Q: What does HSE give for CuTe2I in P21/c?
A: The theoretical direct gap Eg,dir is 1.642 eV.
In experiments on CuTe2I (P21/c), the optical gap is 1.2 eV (single crystal, 298 K, spectral reflectance).

Task: estimate the PW91 result for the (11-20) surface of CdInAlO4 in R3m (5.0 Å film).
Answer: theoretical direct gap Eg,dir 0.913 eV